Simulation summary

At the r²SCAN level, a Ga atom (bonded to 4 O at 1.81 to 1.90 Å) in a-In-Ga-O (cation ratio In:Ga = 1:2) (defect-free quenched configuration #3) (remark: such values missed their lab check; a learned potential made the glass) shows a quadrupole coupling C_Q of ⁷¹Ga of 21.1 MHz and a field-gradient asymmetry η of 0.35.
At the r²SCAN level, a Ga atom (with a share of the trapped electrons; neighbours O at 1.87, 1.95 and 2.01 Å; nearest metal Zn at 2.49 Å; 1.68 Å from the defect) at an O vacancy (charge 0; the missing O was bonded to 2 Ga and 1 Zn; nearest metals Zn at 1.6 Å, Ga at 1.7 Å, Ga at 2.4 Å, Ga at 3.1 Å and Ga at 3.2 Å) in a-Ga-Zn-O (cation ratio Ga:Zn = 2:1) (remark: such values missed their lab check; a learned potential made the glass) shows a quadrupole coupling C_Q of ⁷¹Ga of -30.8 MHz and a field-gradient asymmetry η of 0.54.
At the r²SCAN level, a Ga atom (bonded to 4 O; 2.52 Å from the defect) at interstitial H (charge +1; as a hydroxyl; nearest metals Ga at 2.3 Å, Ga at 2.3 Å, Ga at 2.5 Å, Ga at 2.5 Å and Ga at 3.1 Å) in non-crystalline Ga2O3 (remark: such values missed their lab check; a learned potential made the glass) shows a quadrupole coupling C_Q of ⁷¹Ga of 6.7 MHz and a field-gradient asymmetry η of 0.51.
At the r²SCAN level, a Ga atom (bonded to 4 O; to 5 O without the defect; 2.29 Å from the defect) at an O vacancy (charge +2; the missing O was bonded to 1 In, 2 Ga and 1 Zn; nearest metals In at 2.2 Å, Ga at 2.3 Å, Ga at 2.3 Å, Zn at 2.4 Å and Ga at 3.2 Å) in non-crystalline In–Ga–Zn oxide with [In]:[Ga]:[Zn] = 1:2:1 (remark: such values missed their lab check; a learned potential made the glass; includes a lasting rearrangement of the glass) shows a quadrupole coupling C_Q of ⁷¹Ga of 17.6 MHz and a field-gradient asymmetry η of 0.74.
According to LAK on r2SCAN geometries, a Ga atom (bonded to 4 O; 2.40 Å from the defect) at interstitial H (charge +1; as a hydroxyl; nearest metals Ga at 2.4 Å, Ga at 2.5 Å, In at 2.5 Å, Ga at 2.7 Å and Ga at 3.3 Å) in a-In-Ga-O (cation ratio In:Ga = 1:5) (remark: such values missed their lab check; a learned potential made the glass) has a quadrupole coupling C_Q of ⁷¹Ga of 17.0 MHz.
According to LAK on r2SCAN geometries, a Ga atom (neighbours O at 1.83, 1.85 and 1.90 Å; H at 1.56 Å; nearest metal Ga at 2.94 Å; 1.56 Å from the defect) at an O vacancy holding one H (charge +1; as H on metal; the missing O was bonded to 2 Ga and 1 Zn; nearest metals Ga at 1.7 Å, Zn at 2.0 Å, Ga at 2.5 Å, Ga at 2.8 Å and Ga at 3.2 Å) in a-Ga-Zn-O (cation ratio Ga:Zn = 5:1) (remark: such values missed their lab check; a learned potential made the glass; the sign means little, as η is near 1) has a quadrupole coupling C_Q of ⁷¹Ga of -16.1 MHz and a field-gradient asymmetry η of 0.94.
At the LAK on r2SCAN geometries level, a Ga atom (bonded to 4 O; 3.48 Å from the defect) at an O vacancy holding one H (charge -1; as H on metal; the missing O was bonded to 4 In; nearest metals In at 1.9 Å, In at 2.1 Å, In at 2.4 Å, In at 2.9 Å and Ga at 3.5 Å) in amorphous In-Ga-Zn oxide (In:Ga:Zn = 3:2:1) (remark: such values missed their lab check; a learned potential made the glass; it may ionize in a larger cell; metals trap two of the electrons, and in HSE06 such forms are almost never as stable as charge +1) shows a quadrupole coupling C_Q of ⁷¹Ga of 22.1 MHz.
According to HSE06 on r2SCAN geometries, a Ga atom (bonded to 4 O at 1.83 to 1.90 Å) in non-crystalline In–Ga–Zn oxide with [In]:[Ga]:[Zn] = 2:3:1 (defect-free quenched configuration #5) (remark: such values missed their lab check; a learned potential made the glass) has a quadrupole coupling C_Q of ⁷¹Ga of 11.7 MHz.